DFT-PBEsol gives In3GaAs4 (space group R3m) a lowest ω_opt(Γ) (< 0 if imaginary) of 35.49 cm⁻¹.